Relaxed structures from a DFT study of CH4 adsorbed on Al-terminated Ni2Al3(10-11)

They can include metastable forms and reference structures, such as a clean host or a free molecule. Learned potentials proposed many of the starting structures, and made any amorphous part.

A slab (Al60CH4Ni30), relaxed in rev-vdW-DF2 with the first 50 atoms held:
95
Lattice="11.7163 0 0 -5.5533 10.3166 0 0 0 27.5" pbc="T T F"
Al 5.361 1.13 6
Al 1.908 3.193 6
Al -1.546 5.256 6
Al 6.716 7.32 6
Al 3.262 9.383 6
Al 2.685 0.572 6.108
Al 8.154 1.882 6.054
Al -0.769 2.635 6.108
Al 4.7 3.946 6.054
Al 7.493 4.698 6.108
Al 1.246 6.009 6.054
Al 4.039 6.762 6.108
Al -2.208 8.072 6.054
Al 0.585 8.825 6.108
Al 6.055 10.136 6.054
Ni 9.837 0.777 7.418
Ni 6.383 2.841 7.418
Ni 2.929 4.904 7.418
Ni -0.524 6.967 7.418
Ni -3.978 9.031 7.418
Ni 7.162 0.221 7.528
Ni 3.708 2.284 7.528
Ni 0.254 4.348 7.528
Ni -3.2 6.411 7.528
Ni 5.063 8.474 7.528
Al 2.598 0.427 8.839
Al -0.856 2.49 8.839
Al 7.407 4.553 8.839
Al 3.953 6.617 8.839
Al 0.499 8.68 8.839
Al 5.391 1.179 8.892
Al 8.184 1.932 8.946
Al 1.937 3.243 8.892
Al 4.73 3.995 8.946
Al -1.517 5.306 8.892
Al 1.276 6.059 8.946
Al 6.746 7.369 8.892
Al -2.178 8.122 8.946
Al 3.292 9.433 8.892
Al 6.085 10.185 8.946
Ni 7.074 0.074 10.257
Ni 3.62 2.138 10.257
Ni 0.166 4.201 10.257
Ni -3.287 6.264 10.257
Ni 4.975 8.328 10.257
Ni 0.945 1.582 10.366
Ni 9.207 3.645 10.366
Ni 5.753 5.708 10.366
Ni 2.299 7.771 10.366
Ni -1.155 9.835 10.366
Al 8.104 1.797 11.642
Al 4.649 3.861 11.641
Al 1.197 5.924 11.641
Al -2.259 7.987 11.642
Al 6.005 10.052 11.637
Al 2.61 0.447 11.713
Al -0.843 2.511 11.714
Al 7.419 4.575 11.715
Al 3.965 6.637 11.715
Al 0.512 8.701 11.715
Al 5.414 1.219 11.769
Al 1.96 3.281 11.772
Al -1.493 5.345 11.769
Al 6.768 7.408 11.771
Al 3.314 9.471 11.772
Ni 0.83 1.389 13.206
Ni 9.094 3.458 13.201
Ni 5.64 5.518 13.204
Ni 2.186 7.582 13.204
Ni -1.266 9.646 13.201
Ni 9.884 0.857 13.27
Ni 6.43 2.919 13.269
Ni 2.977 4.983 13.27
Ni -0.478 7.046 13.269
Ni -3.931 9.11 13.27
Al 7.987 1.602 14.42
Al 4.529 3.658 14.416
Al 1.075 5.722 14.416
Al -2.375 7.793 14.421
Al 5.877 9.837 14.403
Al 2.726 0.637 14.466
Al 5.351 1.103 14.474
Al -0.732 2.702 14.468
Al 1.892 3.167 14.478
Al 7.529 4.757 14.473
Al -1.565 5.234 14.474
Al 4.081 6.831 14.471
Al 6.707 7.289 14.476
Al 0.62 8.884 14.473
Al 3.24 9.361 14.477
H 10.905 0.251 17.607
H 0.728 1.174 17.603
H -4.797 9.697 17.581
C 0.228 0.265 17.96
H 0.236 0.249 19.057

A slab (Al60CH4Ni30), relaxed in rev-vdW-DF2 with the first 50 atoms held:
95
Lattice="11.7163 0 0 -5.5533 10.3166 0 0 0 27.5" pbc="T T F"
Al 5.361 1.13 6
Al 1.908 3.193 6
Al -1.546 5.256 6
Al 6.716 7.32 6
Al 3.262 9.383 6
Al 2.685 0.572 6.108
Al 8.154 1.882 6.054
Al -0.769 2.635 6.108
Al 4.7 3.946 6.054
Al 7.493 4.698 6.108
Al 1.246 6.009 6.054
Al 4.039 6.762 6.108
Al -2.208 8.072 6.054
Al 0.585 8.825 6.108
Al 6.055 10.136 6.054
Ni 9.837 0.777 7.418
Ni 6.383 2.841 7.418
Ni 2.929 4.904 7.418
Ni -0.524 6.967 7.418
Ni -3.978 9.031 7.418
Ni 7.162 0.221 7.528
Ni 3.708 2.284 7.528
Ni 0.254 4.348 7.528
Ni -3.2 6.411 7.528
Ni 5.063 8.474 7.528
Al 2.598 0.427 8.839
Al -0.856 2.49 8.839
Al 7.407 4.553 8.839
Al 3.953 6.617 8.839
Al 0.499 8.68 8.839
Al 5.391 1.179 8.892
Al 8.184 1.932 8.946
Al 1.937 3.243 8.892
Al 4.73 3.995 8.946
Al -1.517 5.306 8.892
Al 1.276 6.059 8.946
Al 6.746 7.369 8.892
Al -2.178 8.122 8.946
Al 3.292 9.433 8.892
Al 6.085 10.185 8.946
Ni 7.074 0.074 10.257
Ni 3.62 2.138 10.257
Ni 0.166 4.201 10.257
Ni -3.287 6.264 10.257
Ni 4.975 8.328 10.257
Ni 0.945 1.582 10.366
Ni 9.207 3.645 10.366
Ni 5.753 5.708 10.366
Ni 2.299 7.771 10.366
Ni -1.155 9.835 10.366
Al 8.104 1.797 11.642
Al 4.649 3.861 11.641
Al 1.197 5.924 11.641
Al -2.259 7.987 11.642
Al 6.005 10.052 11.636
Al 2.61 0.448 11.714
Al -0.843 2.51 11.713
Al 7.419 4.575 11.715
Al 3.965 6.637 11.715
Al 0.512 8.701 11.715
Al 5.414 1.219 11.77
Al 1.96 3.281 11.772
Al -1.493 5.345 11.77
Al 6.768 7.408 11.771
Al 3.315 9.471 11.771
Ni 0.83 1.389 13.207
Ni 9.094 3.458 13.201
Ni 5.64 5.519 13.205
Ni 2.186 7.582 13.204
Ni -1.266 9.647 13.201
Ni 9.884 0.857 13.269
Ni 6.431 2.919 13.269
Ni 2.977 4.984 13.27
Ni -0.478 7.046 13.269
Ni -3.93 9.11 13.27
Al 7.988 1.603 14.42
Al 4.529 3.658 14.416
Al 1.074 5.722 14.416
Al -2.374 7.793 14.42
Al 5.876 9.836 14.403
Al 2.726 0.637 14.467
Al 5.351 1.103 14.474
Al -0.731 2.703 14.466
Al 1.892 3.167 14.477
Al 7.529 4.756 14.473
Al -1.566 5.235 14.475
Al 4.081 6.832 14.47
Al 6.708 7.289 14.477
Al 0.62 8.884 14.473
Al 3.239 9.362 14.476
H 10.798 0.336 17.602
H 0.628 1.246 17.596
H -4.911 9.769 17.579
C 0.121 0.342 17.956
H 0.13 0.328 19.052

A slab (Al60CH4Ni30), relaxed in rev-vdW-DF2 with the first 50 atoms held:
95
Lattice="11.7163 0 0 -5.5533 10.3166 0 0 0 27.5" pbc="T T F"
Al 5.361 1.13 6
Al 1.908 3.193 6
Al -1.546 5.256 6
Al 6.716 7.32 6
Al 3.262 9.383 6
Al 2.685 0.572 6.108
Al 8.154 1.882 6.054
Al -0.769 2.635 6.108
Al 4.7 3.946 6.054
Al 7.493 4.698 6.108
Al 1.246 6.009 6.054
Al 4.039 6.762 6.108
Al -2.208 8.072 6.054
Al 0.585 8.825 6.108
Al 6.055 10.136 6.054
Ni 9.837 0.777 7.418
Ni 6.383 2.841 7.418
Ni 2.929 4.904 7.418
Ni -0.524 6.967 7.418
Ni -3.978 9.031 7.418
Ni 7.162 0.221 7.528
Ni 3.708 2.284 7.528
Ni 0.254 4.348 7.528
Ni -3.2 6.411 7.528
Ni 5.063 8.474 7.528
Al 2.598 0.427 8.839
Al -0.856 2.49 8.839
Al 7.407 4.553 8.839
Al 3.953 6.617 8.839
Al 0.499 8.68 8.839
Al 5.391 1.179 8.892
Al 8.184 1.932 8.946
Al 1.937 3.243 8.892
Al 4.73 3.995 8.946
Al -1.517 5.306 8.892
Al 1.276 6.059 8.946
Al 6.746 7.369 8.892
Al -2.178 8.122 8.946
Al 3.292 9.433 8.892
Al 6.085 10.185 8.946
Ni 7.074 0.074 10.257
Ni 3.62 2.138 10.257
Ni 0.166 4.201 10.257
Ni -3.287 6.264 10.257
Ni 4.975 8.328 10.257
Ni 0.945 1.582 10.366
Ni 9.207 3.645 10.366
Ni 5.753 5.708 10.366
Ni 2.299 7.771 10.366
Ni -1.155 9.835 10.366
Al 8.104 1.797 11.64
Al 4.649 3.861 11.642
Al 1.196 5.926 11.636
Al -2.258 7.987 11.642
Al 6.004 10.051 11.641
Al 2.611 0.448 11.715
Al -0.843 2.511 11.716
Al 7.42 4.575 11.715
Al 3.965 6.637 11.713
Al 0.512 8.702 11.715
Al 5.415 1.218 11.769
Al 1.96 3.281 11.771
Al -1.494 5.344 11.771
Al 6.768 7.409 11.77
Al 3.315 9.47 11.773
Ni 0.832 1.391 13.205
Ni 9.094 3.455 13.204
Ni 5.642 5.52 13.201
Ni 2.184 7.579 13.207
Ni -1.267 9.648 13.201
Ni 9.885 0.857 13.271
Ni 6.43 2.919 13.268
Ni 2.978 4.983 13.27
Ni -0.478 7.047 13.269
Ni -3.931 9.109 13.269
Al 7.983 1.597 14.416
Al 4.533 3.666 14.42
Al 1.067 5.71 14.402
Al -2.373 7.794 14.42
Al 5.882 9.846 14.416
Al 2.721 0.63 14.473
Al 5.344 1.107 14.474
Al -0.728 2.705 14.471
Al 1.899 3.163 14.476
Al 7.527 4.756 14.474
Al -1.57 5.235 14.476
Al 4.082 6.829 14.465
Al 6.707 7.292 14.475
Al 0.621 8.89 14.47
Al 3.244 9.358 14.478
H 2.039 7.061 17.413
H 0.7 5.876 17.599
H 2.399 5.352 17.823
C 1.691 6.178 17.965
H 1.622 6.423 19.032

A slab (Al60CH4Ni30), relaxed in rev-vdW-DF2 with the first 50 atoms held:
95
Lattice="11.7163 0 0 -5.5533 10.3166 0 0 0 27.5" pbc="T T F"
Al 5.361 1.13 6
Al 1.908 3.193 6
Al -1.546 5.256 6
Al 6.716 7.32 6
Al 3.262 9.383 6
Al 2.685 0.572 6.108
Al 8.154 1.882 6.054
Al -0.769 2.635 6.108
Al 4.7 3.946 6.054
Al 7.493 4.698 6.108
Al 1.246 6.009 6.054
Al 4.039 6.762 6.108
Al -2.208 8.072 6.054
Al 0.585 8.825 6.108
Al 6.055 10.136 6.054
Ni 9.837 0.777 7.418
Ni 6.383 2.841 7.418
Ni 2.929 4.904 7.418
Ni -0.524 6.967 7.418
Ni -3.978 9.031 7.418
Ni 7.162 0.221 7.528
Ni 3.708 2.284 7.528
Ni 0.254 4.348 7.528
Ni -3.2 6.411 7.528
Ni 5.063 8.474 7.528
Al 2.598 0.427 8.839
Al -0.856 2.49 8.839
Al 7.407 4.553 8.839
Al 3.953 6.617 8.839
Al 0.499 8.68 8.839
Al 5.391 1.179 8.892
Al 8.184 1.932 8.946
Al 1.937 3.243 8.892
Al 4.73 3.995 8.946
Al -1.517 5.306 8.892
Al 1.276 6.059 8.946
Al 6.746 7.369 8.892
Al -2.178 8.122 8.946
Al 3.292 9.433 8.892
Al 6.085 10.185 8.946
Ni 7.074 0.074 10.257
Ni 3.62 2.138 10.257
Ni 0.166 4.201 10.257
Ni -3.287 6.264 10.257
Ni 4.975 8.328 10.257
Ni 0.945 1.582 10.366
Ni 9.207 3.645 10.366
Ni 5.753 5.708 10.366
Ni 2.299 7.771 10.366
Ni -1.155 9.835 10.366
Al 8.104 1.797 11.642
Al 4.649 3.861 11.641
Al 1.197 5.924 11.641
Al -2.259 7.987 11.642
Al 6.005 10.052 11.636
Al 2.61 0.446 11.713
Al -0.843 2.511 11.715
Al 7.419 4.575 11.715
Al 3.965 6.637 11.715
Al 0.512 8.701 11.715
Al 5.414 1.219 11.77
Al 1.96 3.281 11.772
Al -1.493 5.345 11.769
Al 6.769 7.408 11.771
Al 3.315 9.471 11.771
Ni 0.83 1.389 13.207
Ni 9.095 3.458 13.201
Ni 5.64 5.518 13.205
Ni 2.186 7.582 13.204
Ni -1.265 9.646 13.201
Ni 9.884 0.857 13.269
Ni 6.431 2.919 13.269
Ni 2.977 4.983 13.27
Ni -0.478 7.046 13.268
Ni -3.93 9.11 13.269
Al 7.988 1.603 14.42
Al 4.528 3.657 14.416
Al 1.075 5.723 14.416
Al -2.375 7.793 14.42
Al 5.876 9.836 14.403
Al 2.728 0.639 14.464
Al 5.353 1.102 14.475
Al -0.732 2.7 14.47
Al 1.89 3.169 14.477
Al 7.53 4.757 14.473
Al -1.564 5.234 14.474
Al 4.081 6.832 14.471
Al 6.708 7.29 14.476
Al 0.62 8.883 14.474
Al 3.239 9.362 14.477
H 11.096 0.117 17.596
H 0.915 1.044 17.55
H -4.604 9.568 17.631
C 0.417 0.154 17.956
H 0.417 0.202 19.051

A slab (Al60CH4Ni30), relaxed in rev-vdW-DF2 with the first 50 atoms held:
95
Lattice="11.7163 0 0 -5.5533 10.3166 0 0 0 27.5" pbc="T T F"
Al 5.361 1.13 6
Al 1.908 3.193 6
Al -1.546 5.256 6
Al 6.716 7.32 6
Al 3.262 9.383 6
Al 2.685 0.572 6.108
Al 8.154 1.882 6.054
Al -0.769 2.635 6.108
Al 4.7 3.946 6.054
Al 7.493 4.698 6.108
Al 1.246 6.009 6.054
Al 4.039 6.762 6.108
Al -2.208 8.072 6.054
Al 0.585 8.825 6.108
Al 6.055 10.136 6.054
Ni 9.837 0.777 7.418
Ni 6.383 2.841 7.418
Ni 2.929 4.904 7.418
Ni -0.524 6.967 7.418
Ni -3.978 9.031 7.418
Ni 7.162 0.221 7.528
Ni 3.708 2.284 7.528
Ni 0.254 4.348 7.528
Ni -3.2 6.411 7.528
Ni 5.063 8.474 7.528
Al 2.598 0.427 8.839
Al -0.856 2.49 8.839
Al 7.407 4.553 8.839
Al 3.953 6.617 8.839
Al 0.499 8.68 8.839
Al 5.391 1.179 8.892
Al 8.184 1.932 8.946
Al 1.937 3.243 8.892
Al 4.73 3.995 8.946
Al -1.517 5.306 8.892
Al 1.276 6.059 8.946
Al 6.746 7.369 8.892
Al -2.178 8.122 8.946
Al 3.292 9.433 8.892
Al 6.085 10.185 8.946
Ni 7.074 0.074 10.257
Ni 3.62 2.138 10.257
Ni 0.166 4.201 10.257
Ni -3.287 6.264 10.257
Ni 4.975 8.328 10.257
Ni 0.945 1.582 10.366
Ni 9.207 3.645 10.366
Ni 5.753 5.708 10.366
Ni 2.299 7.771 10.366
Ni -1.155 9.835 10.366
Al 8.103 1.797 11.642
Al 4.651 3.862 11.636
Al 1.196 5.923 11.642
Al -2.259 7.988 11.641
Al 6.005 10.051 11.641
Al 2.611 0.448 11.715
Al -0.842 2.511 11.715
Al 7.419 4.575 11.715
Al 3.965 6.637 11.713
Al 0.511 8.702 11.715
Al 5.414 1.218 11.771
Al 1.96 3.281 11.771
Al -1.494 5.345 11.769
Al 6.768 7.408 11.772
Al 3.315 9.471 11.77
Ni 0.831 1.392 13.205
Ni 9.096 3.457 13.201
Ni 5.638 5.516 13.207
Ni 2.186 7.584 13.201
Ni -1.268 9.645 13.204
Ni 9.884 0.856 13.269
Ni 6.432 2.919 13.269
Ni 2.976 4.984 13.27
Ni -0.477 7.045 13.268
Ni -3.931 9.11 13.27
Al 7.988 1.604 14.42
Al 4.522 3.646 14.403
Al 1.079 5.729 14.42
Al -2.378 7.786 14.416
Al 5.882 9.847 14.416
Al 2.727 0.641 14.471
Al 5.354 1.099 14.476
Al -0.735 2.695 14.473
Al 1.885 3.172 14.476
Al 7.534 4.762 14.469
Al -1.558 5.23 14.474
Al 4.078 6.831 14.465
Al 6.703 7.293 14.477
Al 0.62 8.883 14.474
Al 3.242 9.362 14.475
H 4.923 3.446 17.575
H 5.557 5.128 17.551
H 3.793 4.833 17.689
C 4.788 4.463 17.967
H 4.877 4.442 19.06
